DFT results

Sr3Zn2Ga2 intermetallic [C2/m] | r2SCAN | EFG tensor eigenvalue V_zz for Zn: -6.30 ×10²¹ V/m² | EFG asymmetry (Zn): 0.87 | Zn quadrupolar coupling constant C_Q (absolute value): 18.6 MHz | highest ν_NQR(Zn): 5.03 MHz | EFG tensor eigenvalue V_zz for Ga: 3.47 ×10²¹ V/m² | EFG asymmetry (Ga): 0.14
TiMoCr4 intermetallic [F-43m] | r2SCAN | EFG tensor eigenvalue V_zz for Ti: 0.00 ×10²¹ V/m² | EFG tensor eigenvalue V_zz for Mo: 0.00 ×10²¹ V/m² | EFG tensor eigenvalue V_zz for Cr: -2.16 ×10²¹ V/m² | EFG asymmetry (Cr): 0.00 | Cr quadrupolar coupling constant C_Q (absolute value): 7.82 MHz | highest ν_NQR(Cr): 3.91 MHz
C17H14BrNO4 [P-1] | r2SCAN+rVV10 | EFG tensor eigenvalue V_zz for N: -6.00 ×10²¹ V/m² | EFG asymmetry (N): 0.27 | N quadrupolar coupling constant C_Q (absolute value): 2.97 MHz | highest ν_NQR(N): 2.42 MHz | EFG tensor eigenvalue V_zz for Br: 73.5 ×10²¹ V/m² | EFG asymmetry (Br): 0.08
Ca2YS3 [Immm] | r2SCAN | EFG tensor eigenvalue V_zz for Ca: -0.31 ×10²¹ V/m² | EFG asymmetry (Ca): 0.48 | Ca quadrupolar coupling constant C_Q (absolute value): 0.309 MHz | highest ν_NQR(Ca): 0.065 MHz | EFG tensor eigenvalue V_zz for Y: 1.99 ×10²¹ V/m² | EFG asymmetry (Y): 0.09
HfV2Ru5B2 (hafnium vanadium ruthenium boride) [P4/mbm] | r2SCAN | EFG tensor eigenvalue V_zz for Hf: -2.86 ×10²¹ V/m² | EFG asymmetry (Hf): 0.10 | Hf quadrupolar coupling constant C_Q (absolute value): 233 MHz | highest ν_NQR(Hf): 49.8 MHz | EFG tensor eigenvalue V_zz for V: 1.43 ×10²¹ V/m² | EFG asymmetry (V): 0.84
SrYAu2Ge2 (strontium yttrium gold germanide) [P-3m1] | r2SCAN | EFG tensor eigenvalue V_zz for Ge: -5.22 ×10²¹ V/m² | EFG asymmetry (Ge): 0.00 | Ge quadrupolar coupling constant C_Q (absolute value): 24.7 MHz | highest ν_NQR(Ge): 4.12 MHz
Ti3Fe20B6 [Fm-3m] | r2SCAN | EFG tensor eigenvalue V_zz for B: 0.34 ×10²¹ V/m² | EFG asymmetry (B): 0.00 | B quadrupolar coupling constant C_Q (absolute value): 0.335 MHz | highest ν_NQR(B): 0.168 MHz
C9H6F3NOS [P21] | r2SCAN+rVV10 | EFG tensor eigenvalue V_zz for O: 17.3 ×10²¹ V/m² | EFG asymmetry (O): 0.86 | O quadrupolar coupling constant C_Q (absolute value): 10.7 MHz | highest ν_NQR(O): 2.89 MHz | EFG tensor eigenvalue V_zz for N: -6.94 ×10²¹ V/m² | EFG asymmetry (N): 0.08